Computed values

trisilicon tetranitride, silicon recoil atom, β-Si3N4 structure, bonded to 4 N, 182-atom cell at 0 K, kicked along [0.18 -0.36 0.18 -1], 49° from pointing at a bonded neighbour, on a line that passes 0.8 Å from the Si atom 4.1 Å ahead | r2SCAN molecular dynamics (remark: not checked against measurements; from the kinematics of one head-on collision with a free atom) | minimum xenon ion kinetic energy to reach the recoil threshold for any stable defect 111 eV | electron beam energy threshold for any lasting displacement damage 540 keV
carborundum in P6_3mc, carbon recoil atom, 4H polytype, on one of the polytype's inequivalent sites, bonded to 4 Si, 192-atom cell at 0 K, kicked about 3° off [11-20], 36° from pointing at a bonded neighbour, on a line that passes 0.2 Å from the C atom 3.1 Å ahead | r2SCAN molecular dynamics (remark: not checked against measurements; from the kinematics of one head-on collision with a free atom) | minimum xenon ion kinetic energy to reach the recoil threshold for any stable defect 64.1 eV | electron beam energy threshold for any lasting displacement damage 98.4 keV